Calculated properties

We ran DFT-r2SCAN on LiSc$_2$Ge$_2$ (P4/mbm) and found that its density is 4.30 g/cm³, its energy above competing phases is 70 meV/atom, its cohesive energy is 4.21 eV/atom and its states at Fermi level is 0.63 per eV per atom.

We ran r2SCAN+rVV10 on Li$_2$CoBr$_2$Cl$_2$ (Cmmm) and found that its density is 3.56 g/cm³, its energy above competing phases is 23 meV/atom and its cohesive energy is 3.43 eV/atom.

When FeOsF$_8$ (C2/m) is calculated with r2SCAN+U, the density is 5.04 g/cm³.

We ran DFT-r2SCAN on NbW$_9$ (P4/mmm) and found that its density is 18.06 g/cm³, its energy above competing phases is -2 meV/atom, its cohesive energy is 7.84 eV/atom and its states at Fermi level is 0.36 per eV per atom.

We ran DFT-r2SCAN on NbIrAl (Cmcm) and found that its density is 11.21 g/cm³, its energy above competing phases is 92 meV/atom, its cohesive energy is 6.40 eV/atom and its states at Fermi level is 0.71 per eV per atom.

We ran r2SCAN+U on Rb$_2$V$_5$O$_{10}$ (P1) and found that its density is 3.86 g/cm³ and its energy above competing phases is 45 meV/atom.

We ran DFT-r2SCAN on PbReO$_3$ (Imma) and found that its density is 11.50 g/cm³, its energy above competing phases is 107 meV/atom and its cohesive energy is 5.16 eV/atom.

In experiments on CsPrZnTe3 (Cmcm), the density is 5.379 g/cm³ (orthorhombic, 153 K, calculated from X-ray cell). When CsPrZnTe$_3$ (Cmcm) is calculated with DFT-r2SCAN, the density is 5.13 g/cm³ and the energy above competing phases is -5 meV/atom.

When TlBSe$_2$S (Cc) is calculated with vdW-DF-cx, the density is 6.02 g/cm³ and the energy above competing phases is -6 meV/atom.

When YbTaO$_4$ (C2/c) is calculated with DFT-PBE, the density is 9.42 g/cm³, the energy above competing phases is -31 meV/atom, the cohesive energy is 6.68 eV/atom and the states at Fermi level is 0.55 per eV per atom.

When MoMn$_4$SiB$_2$ (I4/mcm) is calculated with DFT-r2SCAN, the density is 6.68 g/cm³, the energy above competing phases is 120 meV/atom, the cohesive energy is 4.73 eV/atom and the states at Fermi level is 0.41 per eV per atom.

We ran DFT-r2SCAN on LiTi$_2$V$_2$O$_6$ (C2) and found that its density is 4.68 g/cm³.

We ran r2SCAN+rVV10 on MnPS4 (P-1) and found that its density is 2.82 g/cm³ and its cohesive energy is 3.77 eV/atom.

When Ruddlesden-Popper Sr$_3$Cr$_2$O$_7$ is calculated with DFT-r2SCAN, the density is 5.47 g/cm³, the cohesive energy is 5.44 eV/atom and the states at Fermi level is 0.46 per eV per atom.

When MgTiSn (P4/nmm) (treated as non-magnetic) is calculated with DFT-r2SCAN, the density is 4.89 g/cm³, the cohesive energy is 3.47 eV/atom and the states at Fermi level is 0.81 per eV per atom.

When CaHg$_3$ (Pm$\bar{3}$m) (treated as non-magnetic) is calculated with DFT-r2SCAN, the density is 10.66 g/cm³ and the states at Fermi level is 0.48 per eV per atom.